CsHSe (R3m), neutral H vacancy, 36-atom cell
functional: r2SCAN
total spin magnetic moment of the cell: 1 μB
maximum atom-resolved spin moment: 0.862 μB

Mg2GaPN4 (#31), Cu replacing Mg, 12.5% Cu substitution
functional: r2SCAN
total spin magnetic moment of the cell: 1 μB
maximum atom-resolved spin moment: 0.482 μB

Rb2MnF5 (#123), neutral H in an interstitial position, periodic cell with 32 atoms
functional: MS0
remark: doubtful
total spin magnetic moment of the cell: 0.021 μB
maximum atom-resolved spin moment: 4.130 μB

orthorhombic silicon diselenide, vanadium replacing Si, 1/12 substitution
functional: r²SCAN+D3(BJ)
total spin magnetic moment of the cell: 1 μB
maximum atom-resolved spin moment: 1.109 μB